DFT results

Q: What does HSE give for Si(i) in diamond cubic Si (No. 227) (charge +1, spin 1/2, about C3v symmetry, nucleus: Si with 6 Si at 2.41 to 2.53 Å, part of the defect and with the most spin) (remark: this charge is never the stable one; the isotropic part lacks core polarization)?
A: The ²⁹Si HFC A_xx (principal value of smallest magnitude) is -53.9 MHz, the ²⁹Si hyperfine parameter A_2 (principal values ordered by magnitude) is -53.9 MHz and the ²⁹Si principal hyperfine coupling constant of largest magnitude is -143 MHz.